Computed values

* CaZn2As2 in P-3m1, As interstitial (As_i), in the growth that favours it most: r²SCAN with HSE06 band edges midgap formation energy 2.84 eV
* (10-11)-oriented Ba2MgB6O12 surface in R-3, O-terminated, with O and 2 B beneath, from the bulk band edges: HSE06 hybrid DFT IP 7.9 eV
* (001)-oriented CuIn3P2Te2 surface in P-4m2, terminated by half a plane of Cu, with Te beneath, from the bulk band edges: HSE06 hybrid DFT EA 4.2 eV
* Sr5Bi3 in P63/mcm, (10-11) surface, ending in half a plane of Sr over Bi: r²SCAN+rVV10 isotropic part of the surface stress tensor (positive for tension) 0.1 N/m
* YScO2Se in P21/m, Zr incorporated on the Y sublattice (ZrY): HSE06 hybrid DFT (remark: further charges may be stable) (+/0) thermodynamic transition level above the valence band edge 2.81 eV, (+/0) thermodynamic transition level below the conduction band edge 0.44 eV
* (0001)-oriented eitelite Na2Mg(CO3)2 surface, Na-terminated, with CO3 beneath, from the bulk band edges: HSE06 hybrid DFT EA -0.5 eV
* β-gallium oxide in C2/m, Li-S pair (LiGa–SO): HSE06 hybrid DFT (remark: Li_Ga–S_O(+4) has rearranged away from the named sites) pair binding energy (EF = Ev + Eg/2, > 0 is attractive) 2.30 eV
* ZnSn(Sb1−xPx)2 (x = 0.896) in I-42d, randomly substituted solid solution: HSE06 hybrid DFT band gap to the lowest conduction band at (0.5, 0.5, 0) on the Brillouin zone boundary 1.68 eV, band gap to the lowest conduction band at (0, 0, 1) on the Brillouin zone boundary 1.84 eV, band gap from the valence band maximum to the conduction band edge near k = (0, 0, 0.69) 1.86 eV